compound & symmetry & system & method & remark & result \\
\hline
tetragonal TaAuCoCd & I-4m2 & - & DFT (PBEsol) & - & reflectance at 589 nm 54.52 %; refractive index at 589 nm 3.785; extinction coefficient at 589 nm 3.224; refractive index at 193 nm 1.842; extinction coefficient at 193 nm 1.906 \\
tetragonal HfAuGeSi & P4/nmm & - & MN15-L & - & reflectance at 589 nm 58.32 %; refractive index at 589 nm 3.106; extinction coefficient at 589 nm 3.598; refractive index at 193 nm 1.422; extinction coefficient at 193 nm 2.439 \\
tetragonal KNaPo & P4/nmm & - & HSE06 hybrid DFT & doubtful: the k-mesh, or the interpolation on it, may be too coarse & reflectance at 589 nm 18.70 %; refractive index at 589 nm 2.517; extinction coefficient at 589 nm 0.114 \\
CdHgOTe & I212121 & 1 + 1 superlattice & TASK & - & reflectance at 589 nm 29.21 %; refractive index at 589 nm 3.101; extinction coefficient at 589 nm 0.838; refractive index at 193 nm 2.183; extinction coefficient at 193 nm 1.261 \\